MS1 predicts that CoFeGaV [F4̄3m] (-0.8% uniaxial strain along [001]) has a net magnetic moment μ of 0.25 μ_B/atom. HLE16 gives AgAs₂K₄Rb [R3̄m] (remark: doubtful) a reciprocal of the direction-averaged inverse hole effective mass of 1.595 mₑ. PBEsol gives PdPtSi2 [Pmc21] a B0 of 183 GPa. CHGNet 0.3.0 (machine-learned potential) predicts that NiPt [Pmmn] (-1% uniaxial strain along [001]) has an energy relative to the unstrained structure of 0.481 meV per atom and a stress along the uniaxial loading direction (positive for tension) of -1.208 GPa.